Ba₂Cu₃Ag in Cm by r²SCAN → DOS near E_F (about ±0.4 eV) 0.431 states/eV per atom, max. Γ phonon freq. (computed cell) 161.6 cm^-1, enthalpy of mixing ΔH_mix from the P6/mmm end members BaAg₂ and BaCu₂ 10.26 meV per atom